## monoclinic NaBaP6 (space group Cm), applied [001]–[010] shear of +3.38%
MACE-MPA-0 (machine-learned potential) results
strain energy: -0.030 meV per atom
shear stress: -0.009 GPa

## cubic dibarium silicide (space group Fm-3m), (001)-plane biaxial strain: -1.5%
PBEsol results
strain energy: 3.401 meV per atom
direction-averaged in-plane stress σ_ip (positive for tension): -0.868 GPa

## trigonal AlGaAsSb (space group P3m1), (0001)-plane biaxial strain: -2%
PBE+D3(BJ) results
strain energy: 9.572 meV per atom
direction-averaged in-plane stress σ_ip (positive for tension): -3.022 GPa

## Si2CGe (space group Cm), +3.6% shear strain between [010] and [001]
PET-OMAD-S (machine-learned potential) results
strain energy: 5.117 meV per atom
shear stress: 2.980 GPa

## orthorhombic Be3HgCdSe5 (space group Imm2), uniaxial [100] strain of -1.2%
MACE-MPA-0+D3(BJ) (machine-learned potential) results
strain energy: 0.773 meV per atom
uniaxial stress σ (positive in tension): -0.997 GPa

## HfSTe, sheet, +1% biaxial strain in its plane
PBE results
strain energy: 1.636 meV per atom
average in-plane stress σ_2D (+ tensile, − compressive): 0.662 N/m

## cubic potassium tantalate (space group Pm-3m), (111)-plane biaxial strain: +2.4%
r2SCAN results
strain energy: 16.50 meV per atom
direction-averaged in-plane stress σ_ip (positive for tension): 8.722 GPa

## hexagonal NbTaC2 (space group P-6m2), (11-20)-plane biaxial strain: +2.4%
PET-OMat-S (machine-learned potential) results
strain energy: 22.20 meV per atom
direction-averaged in-plane stress σ_ip (positive for tension): 12.33 GPa

## rhombohedral ZnMg6O7 (space group R-3m), (10-10)-plane biaxial strain: -0.75%
rigid-ion Morse (force field) results
strain energy: 1.173 meV per atom
direction-averaged in-plane stress σ_ip (positive for tension): -2.681 GPa

## Hf2Au (space group I4/mmm), +0.75% biaxial strain in the (001) plane
PET-MAD-S 1.6 (machine-learned potential) results
strain energy: 0.430 meV per atom
direction-averaged in-plane stress σ_ip (positive for tension): 0.440 GPa

## tetragonal GaScN2 (space group P4/mmm), +4.5% biaxial strain in (001), no Poisson relaxation
PET-OMat-S (machine-learned potential) results
strain energy: 52.24 meV per atom
direction-averaged in-plane stress σ_ip (positive for tension): 15.22 GPa

## orthorhombic niobium pentoxide (space group Cmmm), uniaxial [100] strain of -0.8%
PBEsol results
strain energy: 0.658 meV per atom
uniaxial stress σ (positive in tension): -1.789 GPa